Simulation summary

Q: What does r2SCAN+rVV10 give for hexagonal Hf₂S (dihafnium sulfide) in P6₃/mmc?
A: The magnetic moment is 0.00 μB/atom.